Q: What does HSE give for the La_Hf–Va_O center in hafnon (hafnium silicate)?
A: The (-2/-3) triple acceptor level above the valence band is 7.22 eV and the (-2/-3) triple acceptor level below the conduction band is 0.02 eV.

Task: estimate the r2SCAN with HSE06 band edges result for the point defect N_O in Ca6 Hf1 O8 (Fm3̄m, No. 225) (at (0.22, 0, 0) on a 24e lattice site).
Answer: (0/-1) acceptor level above the valence band 2.40 eV and (0/-1) acceptor level below the conduction band 3.45 eV

Q: What does DD-RSH-CAM give for the point defect Va_O in Ba3 O12 Sr1 W2 Zn2 (R3m, No. 160) (crystallographic site 9b, atomic coordinates (0.17, 0.83, 0.08)) (remark: further charges may be stable)?
A: The (+2/0) transition level above the valence band is 4.49 eV and the (+2/0) transition level below the conduction band is 1.07 eV.

Task: estimate the DD-RSH-CAM result for the point defect Va_O in beta-strontium orthosilicate (P2₁/c, No. 14) (at (0.15, 0.68, 0.64) on a 4e lattice site) (remark: further charges may be stable).
Answer: (+2/0) transition level above the valence band 5.01 eV and (+2/0) transition level below the conduction band 3.27 eV

Q: What does HSE give for Se vacancy in BaLaAgSe2S (Cmcm) (remark: further charges may be stable)?
A: The (+2/+1) double donor level above the valence band is 1.22 eV, the (+2/+1) double donor level below the conduction band is 1.09 eV, the (+1/0) donor level above the valence band is 1.60 eV and the (+1/0) donor level below the conduction band is 0.71 eV.

Task: estimate the r²SCAN result for the F_O–Sr_Hf center in ferroelectric orthorhombic hafnium oxide (remark: the host may rearrange around F_O–Sr_Hf(+1)).
Answer: (+1/-1) transition level above the valence band 0.20 eV

Task: estimate the HSE result for S vacancy in Nb3SBr7 (P3m1) (remark: further charges may be stable).
Answer: (+1/0) donor level above the valence band 0.46 eV and (+1/0) donor level below the conduction band 1.14 eV

Q: What does r2SCAN with HSE06 band edges give for the point defect Va_Ag in Ag1 Cu1 In2 S4 (I4̄2m, No. 121)?
A: The (0/-1) acceptor level above the valence band is 0.08 eV and the (0/-1) acceptor level below the conduction band is 1.00 eV.